LDA predicts that La2GaTe (R-3m, no. 166) has a density of states N(E) averaged over approximately E_F ± 0.2 eV of 0.742 states/eV per atom and an average Fermi velocity of 3.072 10⁵ m/s.
GGA-PBEsol gives Pb2Si (P3m1, no. 156) a density of states N(E) averaged over approximately E_F ± 0.2 eV of 0.214 states/eV per atom, a VRH shear modulus G of 14.90 GPa, a Hill Young's modulus E_H of 39.73 GPa, a second-order elastic constant C11 of 59.69 GPa, a second-order elastic constant C12 of 27.57 GPa and a second-order elastic constant C13 of 28.80 GPa.